{"formula": "MgO", "case": "native oxygen interstitial (Oᵢ), charge 0, atom: O with 1 O at 1.43 Å and 3 Mg at 1.92 Å, part of the defect", "xc": "r2SCAN", "ground-state Bader charge of O [e]": -0.85, "Bader charge difference Δq of O (defective minus pristine crystal) [e]": 0.82}
{"formula": "amorphous Al₂O₃ with a surface OH density of 7.2 nm⁻²", "case": "surface O atom (bonded to 3 Al; accepting an H bond from O; 2.9 Å below the adsorbate-free surface's top heavy atom) beside intact adsorbed AlCl3, surface coverage 0.90 nm⁻²", "xc": "r2SCAN on r2SCAN+rVV10 geometries", "remark": "one small patch, and a learned potential made the glass; the surface is metastable, as it has a lower form; a bond of the surface opens", "ground-state Bader charge of O [e]": -1.64, "net Bader charge of the core-ionized oxygen atom, core-hole charge included [e]": -0.94}
{"formula": "alpha-quartz SiO₂", "sg": "#154", "case": "fluorine–hafnium complex (F(O)–Hf(Si)), in the q = -1 charge state", "xc": "r2SCAN", "Bader charge of one O atom 3.3 Å from the defect center [e]": -1.62, "q_Bader(O) averaged over 2 atoms 3.4 Å from the defect center [e]": -1.62, "Bader charge of one Si atom 3.4 Å from the defect center [e]": 3.23, "q_Bader(O) averaged over 2 atoms 3.5 Å from the defect center [e]": -1.62, "Bader charge of one O atom 3.6 Å from the defect center [e]": -1.61, "Bader charge of one Si atom 3.9 Å from the defect center [e]": 3.23}
{"formula": "baddeleyite-type HfO₂", "case": "tin replacing hafnium (Sn(Hf)), charge 0, atom: O with 1 Sn at 2.11 Å and 3 Hf at 2.18 to 2.28 Å, 2.1 Å from the defect", "xc": "r2SCAN", "ground-state Bader charge of O [e]": -1.33, "Bader charge difference Δq of O (defective minus pristine crystal) [e]": 0.02}
{"formula": "H-covered Si(100)-p(2×1) with all dimers doubly occupied (one H per dimer Si)", "case": "O atom (in C8H11O2Si; bonded to C and Si; one of 2 alike) of the adsorbed product of the step Si-H* + SiPh(OMe)3 → Si-SiPh(OMe)2* + MeOH, surface coverage 0.85 nm⁻²", "xc": "r2SCAN on r2SCAN+rVV10 geometries", "remark": "the product may have lower forms", "ground-state Bader charge of O [e]": -1.40, "net Bader charge of the core-ionized oxygen atom, core-hole charge included [e]": -0.80, "screening electrons gained by the adsorbate with the core hole (Bader count, which overstates charge transfer)": 0.52}
{"formula": "bixbyite In2O3", "sg": "Ia-3", "case": "C on O's site next to interstitial H, charge -1", "xc": "r2SCAN", "q_Bader(O) averaged over 3 atoms 3.4 Å from the defect center [e]": -1.29, "q_Bader(In) averaged over 2 atoms 3.4 Å from the defect center [e]": 1.92}
{"formula": "(110) surface of molybdenum with a 2×1 superstructure of oxygen in threefold hollows at half-monolayer coverage", "case": "O atom (bonded to S, and to Mo of the surface) of intact adsorbed MeSO3H, surface coverage 0.89 nm⁻²", "xc": "r2SCAN on r2SCAN+rVV10 geometries", "remark": "at best metastable, as a reacted form is lower", "ground-state Bader charge of O [e]": -1.37, "net Bader charge of the core-ionized oxygen atom, core-hole charge included [e]": -0.80, "screening electrons gained by the adsorbate with the core hole (Bader count, which overstates charge transfer)": 0.27}
{"formula": "amorphous InGaZnO₄ with a surface OH density of 6.9 nm⁻²", "case": "surface O atom (bonded to H and Ga, and to W of the adsorbate; donating an H bond to O; 1.4 Å below the adsorbate-free surface's top heavy atom) beside the adsorbed product of the step O-WF5* + H2O → O-WF4(OH)* + HF (earlier: WF6 binds at O-H and loses F as HF), surface coverage 0.86 nm⁻²", "xc": "r2SCAN on r2SCAN+rVV10 geometries", "remark": "one small patch, and a learned potential made the glass; the surface is metastable, as it has a lower form; the product may have lower forms", "ground-state Bader charge of O [e]": -1.22, "net Bader charge of the core-ionized oxygen atom, core-hole charge included [e]": -0.82}